At the B2GP-PLYP-D3(BJ)//ωB97X-D3(BJ) level, gaseous RhOBr (name: bromooxorhodium) (remark: not checked against measurements) shows a vertical ionisation energy (VIE) of 10.14 eV, an adiabatic electron affinity (AEA) of 2.84 eV and a VDE of the anion of 3.26 eV.

According to binary-encounter-Bethe (BEB) theory on Hartree-Fock orbitals with an ωB97M-V threshold, gaseous Al(AsH3) (name: (arsine)aluminium) (remark: not checked against measurements) has a ⟨σ$_{ion}$ v⟩ for Maxwellian electrons at kT_e = 2 eV of 4e-15 m³/s, a ⟨σ$_{ion}$ v⟩ for Maxwellian electrons at kT_e = 3 eV of 1.4e-14 m³/s, a ⟨σ$_{ion}$ v⟩ for Maxwellian electrons at kT_e = 5 eV of 4.5e-14 m³/s and a ⟨σ$_{ion}$ v⟩ for Maxwellian electrons at kT_e = 10 eV of 1.3e-13 m³/s.

At the r2SCAN level, layered hexagonal (held flat) Ga0.75Sc0.25N with Y on 8.33% of the cation sites (stress-free, one quasi-random Ga32Sc12Y4N48 cell) (remark: not checked against measurements) shows an energy above the wurtzite phase of 229.4 meV per formula unit.

At the transition-state theory on r²SCAN-D4//PBE0-D3(BJ) with Lindemann falloff level, the gas-phase reaction AlHCl2 → AlCl + HCl (remark: the same calculation in ωB97M-V missed its lab check on main-group rates) shows a base-10 logarithm of the reaction rate constant in s⁻¹ at 300 °C in N$_2$ at 100 Pa of -12.8.

At the r²SCAN ΔSCF level, a substitutional Mg impurity at the Zr site in monoclinic ZrO$_2$ (No. 14) (charge 0, atom: Zr with 6 O at 2.06 to 2.23 Å, 3.7 Å from the defect) (remark: such values missed their lab check, which had only other elements) shows a Zr 3d BE shift vs. pristine crystal of 0.03 eV, an initial-state contribution to the Zr 3d core-level shift relative to the perfect crystal of 0.02 eV and a final-state relaxation contribution to the Zr 3d BE shift from the perfect-lattice value of 0.01 eV.

According to RPBE on rescaled rev-vdW-DF2 geometries, atomic P on the ferromagnetic Co(0001) surface (P at 2.1 at./nm², strongest binding site) (remark: the same calculation in rev-vdW-DF2 missed its lab check on pure metals) has an E$_{ad}$ of P with μ_P = E(PH$_3$) − (3/2) E(H$_2$) (gas-phase molecules, negative if exothermic) of -1.00 eV.

According to r²SCAN + harmonic transition-state theory, O vacancy near the amorphous HfO$_2$/amorphous InGaZnO$_4$ interface (6.7 Å into the amorphous InGaZnO4 from interface 2, total charge 0, reaction: the O vacancy + H2 → 2 H on its cations) (remark: one path at one site in one model; may include a change elsewhere in the stack; the products have a lower arrangement; only H's modes are counted; no tunnelling; not checked against measurements) has a hydrogen-to-deuterium isotope effect on the backward reaction rate at 125 °C of 2.4 and a hydrogen-to-deuterium isotope effect on the backward reaction rate at 400 °C of 1.8.

At the PBE0-D3(BJ) level, gaseous [CuBr]2 shows a Cu-Br bond length (central atom to ligand) of 2.352 Å, an IAO partial charge of the central Cu atom of 0.56 e, an atoms-in-molecules (AIM) charge of the central Cu atom of 0.50 e and a distance between the two central atoms of 2.370 Å.

According to r²SCAN+rVV10, the band of the O-H stretch of weakly hydrogen-bonded OH bonded to Si (2 modes per cell) at the reacting site before the step O-H* + O-HfCl3* → (O)2HfCl2* + HCl (earlier: HfCl4 binds at O-H and loses Cl as HCl) on OH-terminated amorphous SiO$_2$ (4.1 OH nm⁻²) (1.5 nm² surface cell) (remark: not checked against measurements; one small patch, and a learned potential made the glass) has a surface-normal component of the infrared intensity per cell of 230 km/mol.

According to transition-state theory on r²SCAN+rVV10, the reaction [C2H5O]* + MoCl5 → Cl* + [C2H5O]MoCl4 at a full inhibitor layer of ethanol (bound by EtOH → C2H5O* + ½ H2; 6.7 per nm²) on clean W(110) (1.48 nm² surface unit cell, gas-phase pressure of 10 Pa) (remark: not checked against measurements; a lower path may exist; each molecule is taken to wait as the bound ion; from a constrained structure, not a true saddle; other bonds change too; the adsorbed precursor is ionized, so this holds only at about one per cell; the separated products may be too high; with estimated vibrations) has a lg(r$_{net}$ / s⁻¹) per site, competing pathways excluded, T = 250 °C of -0.6, a lg(r$_{net}$ / s⁻¹) per site, competing pathways excluded, T = 400 °C of 2.1 and a lg(r$_{net}$ / s⁻¹) per site, competing pathways excluded, T = 550 °C of 3.1.

According to LDA, B-doped layered hexagonal AlN (8.33% of cation sites, layers held flat) (ε$_{xx}$ = ε$_{yy}$ = -3% referred to the wurtzite phase's (0001) plane, one SQS realization, Al$_{44}$B$_4$N$_{48}$) (remark: not checked against measurements) has an a-axis lattice constant of 2.954 Å and a lattice constant c of 4.914 Å.

According to r²SCAN+rVV10, B3-type GaN with Sc at 4.17% cation-site occupancy (cell and ions relaxed to zero stress, single Ga$_{46}$Sc$_2$N$_{48}$ SQS cell) has an effective coordination number of Ga of 4.0, a mean bond length at Ga sites of 1.946 Å, an effective coordination number of Sc of 4.0, a mean bond length at Sc sites of 2.057 Å, an effective coordination number of N of 4.0 and a mean bond length at N sites of 1.950 Å.

At the r²SCAN+rVV10 level, wurtzite AlN alloyed with Mg and Zr at 8.33% and 8.33% of the cation sites, respectively (film orientation (0001), +3% biaxial strain, Al$_{40}$Mg$_4$Zr$_4$N$_{48}$ simulation cell, one quasi-random structure) (remark: not checked against measurements) shows a clamped static relative permittivity perpendicular to the c axis of 9.14 and a low-frequency dielectric constant for E ∥ c, clamped cell of 12.45.

At the ωB97M-V without VV10//ωB97X-D3(BJ) level, gaseous MoO2Cl(OH) (name: chloro(hydroxo)dioxomolybdenum) shows a μ of 2.65 D.

At the B2GP-PLYP-D3(BJ)//ωB97X-D3(BJ) level, gas-phase CrI$_3$ fragmenting into CrI$_2$ and atomic iodine (remark: not checked against measurements; includes a large, rough spin-orbit shift; spin-contaminated) shows a BDE at 0 K of 1.78 eV.

According to RPBE//r²SCAN+rVV10, the reaction SiH4(g) + Cl* → H* + SiH3Cl(g) (exchange with a surface group; the two bonds swap partners) at a surface Ge atom next to Ge on Cl-terminated Si(001)-(2×1) (2.36 nm² supercell) (remark: not checked against measurements) has an adsorption energy of the reactant before it reacts (negative values mean binding) of 0.07 eV.

According to ωB97M-V//ωB97X-D3(BJ), the gas-phase dissociation ZnHEt → ZnEt + H (remark: not checked against measurements) has a BDE at 0 K of 3.34 eV.

At the PBEsol with a finer k-mesh on r²SCAN+rVV10 geometries level, a shorted capacitor of tetragonal (P4mm) BaTiO3 (001) between Pt(001) electrodes (21 cation planes thick, ending in BaO, fcc Pt strained to fit the film, abrupt single-domain model) (remark: the same calculation in HSE06 missed its lab check) shows an n-type Schottky barrier with polarisation pointing away from the interface of 0.48 eV, an E$_C$ − E$_F$ at the interface that the polarisation points towards of 0.92 eV, a hole barrier height for polarization directed away from the interface of 1.35 eV and a hole injection barrier at the electrode to which the polarization points of 0.91 eV.

According to rev-vdW-DF2, the reaction SiClN(CH3)2* → SiN(CH3)2* + Cl* on Si-terminated ZrSi2(021) (axes c < a < b) (remark: not checked against measurements) has a reaction energy with each species adsorbed separately of -0.82 eV.

At the r2SCAN level, interstitial H (charge 0; as unbonded H; nearest metals Zn at 2.3 Å, Ga at 2.5 Å, Zn at 2.7 Å, Ga at 2.7 Å and In at 2.7 Å) in amorphous In-Ga-Zn oxide (In:Ga:Zn = 1:2:1) (remark: not checked against measurements; a learned potential made the glass; this form is never the stable one in HSE06) shows an overall ESR hyperfine broadening from In, Ga and H nuclei (standard deviation σ) of 28.3 mT, an rms width of the whole ESR spectrum from In, Ga and H hyperfine coupling with the dominant nucleus omitted of 17.2 mT and a spin participation ratio (as a fraction of a cell of about 170 atoms) of 0.020.

According to transition-state theory on rev-vdW-DF2//r²SCAN+rVV10, the reaction [C6H17N2Si]* + HfI4 → I* + [C6H17N2Si]HfI3* at a full inhibitor layer of bis(dimethylamino)dimethylsilane (bound by SiMe2(NMe2)2 → SiC6H17N2* + ½ H2; 1.9 per nm²) on clean Ru(0001) (1.57 nm² surface unit cell, gas-phase pressure of 10 Pa) (remark: not checked against measurements; a higher saddle may lie on the way; an unconfirmed saddle; with estimated vibrations) has a log10 of the rate constant from the adsorbed state in s⁻¹ at 250 °C of 6.7.

At the optB88-vdW//rev-vdW-DF2 level, NH/θ-CuAl$_2$(001), Al-terminated surface (supercell area of 1.46 nm²) (remark: not checked against measurements; the surface itself rearranges) shows an average formation energy per adsorbate at a coverage of 10.9 nm⁻², relative to gas-phase NH$_3$ and H$_2$ of -1.33 eV, an average formation energy per adsorbate at a coverage of 11.6 nm⁻², relative to gas-phase NH$_3$ and H$_2$ of -1.24 eV and an average formation energy per adsorbate at a coverage of 13.0 nm⁻², relative to gas-phase NH$_3$ and H$_2$ of -1.05 eV.

At the rev-vdW-DF2//r²SCAN+rVV10 level, tetrahydrofuran adsorbed on hydroxylated α-Al2O3(0001), with 15.3 bridging OH per nm² (adsorbed as the whole molecule, 0.73 per square nanometre) (remark: not checked against measurements) shows a ΔE$_{ads}$ (negative means binding) of -0.64 eV.

At the r2SCAN level, InP (No. 216) (under [111] uniaxial tensile stress) shows a true tensile stress at 15% strain of 12.5 GPa, a true tensile stress at 16.4% strain of 12.6 GPa, a true tensile stress at 17.5% strain of 12.5 GPa, a true tensile stress at 18.8% strain of 12.1 GPa and a true tensile stress at 20% strain of 11.6 GPa.

At the HSE06 on r²SCAN geometries level, an O atom (bonded to 2 In and 2 Zn; 2.86 Å from the defect) at interstitial H (charge -1; as H on metal; nearest metals In at 2.0 Å, In at 2.0 Å, Zn at 2.4 Å, Zn at 2.8 Å and In at 3.6 Å) in amorphous InGaZnO_x (In/Ga/Zn molar ratio 5/1/3) (remark: such values missed their lab check; a learned potential made the glass; usually not the lowest form at this charge) shows a nuclear quadrupole coupling constant C_Q of ¹⁷O of 2.04 MHz.

At the B3LYP-D4/C-PCM level, the fourth transition state in the aqueous cleavage of the Si-N bond of Si(OH)3-NH2 (a cluster model of silicon nitride) by OH⁻ (3 further explicit waters, etchant at 1 mol/L, associative path; at this point: Si-N breaks) shows a distance between the central Si and the leaving N of 2.472 Å and a magnitude of the unstable-mode frequency of 160 cm-1.

According to PBE0-D3(BJ)/SMD//B3LYP-D4, HF$_2$⁻-mediated Si–O bond scission in aqueous Si(OH)$_3$-OSn(OH)$_3$ (a molecular model of tin silicate) (microsolvated by 3 extra waters, 1 mol/L etchant, associative route) (remark: this method missed its lab check; includes the metal's uptake of water; the metal may hold too few waters; forms with a further bridge, which can be much lower, were left out) has a free energy of the pre-reaction complex with respect to the isolated reactants at 25 °C of -39.6 kJ/mol, a Gibbs free energy change at 25 °C from the separated reactants to transition state 1 (Si-F bond-forming step) of 10.4 kJ/mol, a Gibbs free energy of the first intermediate (adduct) relative to the separated reactants at 25 °C of -4.6 kJ/mol, a Gibbs energy ΔG of the 2nd intermediate (addition complex) relative to the infinitely separated reactants at 25 °C of -7.9 kJ/mol, a ΔG(separated reactants → TS3) at 25 °C with 3 H transfers in TS3 of 6.6 kJ/mol and a Gibbs free energy of the third intermediate (adduct) relative to the separated reactants at 25 °C of -24.4 kJ/mol.

According to r²SCAN-D4//ωB97X-D3(BJ), gaseous ReOBr (name: bromooxorhenium) (remark: not checked against measurements; an electronic state is unsure) has a VDE of the anion of 2.18 eV.

According to r2SCAN, H_i in a-In-Ga-Zn-O (In:Ga:Zn = 1:3:6) (independent structural model 1 with 154 atoms) (remark: a learned potential made the glass; not checked against measurements) has a mean ΔE over all O sites (reference: most stable form found), charge +1 of 0.82 eV and a standard deviation of the energy over all O sites, charge +1 of 0.38 eV.

At the CCSD(T)//ωB97X-D3(BJ) level, the gas-phase ion-pair formation e⁻ + MeCH=NH → CH3CHN⁺ (rearranged) + H⁻ + e⁻ (parent molecule: ethanimine) (remark: not checked against measurements) shows a thermochemical threshold at 0 K of 9.55 eV.

At the LAK ΔSCF on r²SCAN geometries level, an In atom (neighbours O at 2.10, 2.13, 2.14, 2.28 and 2.37 Å; H at 1.91 Å; nearest metal Ga at 3.04 Å; 1.91 Å from the defect) at an O vacancy holding one H (charge -1; as H on metal; the missing O was bonded to 3 In and 1 Zn; nearest metals In at 2.2 Å, In at 2.2 Å, Zn at 2.3 Å, In at 2.3 Å and Ga at 3.2 Å) in amorphous In-Ga-Zn oxide (In:Ga:Zn = 4:2:3) (remark: not checked against measurements; a learned potential made the glass; it may ionize in a larger cell; metals trap two of the electrons, and in HSE06 such forms are almost never as stable as charge +1; without the cell's charged background, about 0.2 eV higher per unit of positive charge) shows an In 3d binding energy relative to the average for indium in the defect-free film of 0.20 eV.

According to r²SCAN+rVV10, Al single atom on pristine 1T-phase PtS$_2$ monolayer, free-standing (adsorption configuration, supercell of 48 atoms excluding the adatom) has a highest occupied level relative to vacuum on the atom side of -4.92 eV and an energy of the lowest unoccupied state referenced to the atom-side vacuum level of -4.46 eV.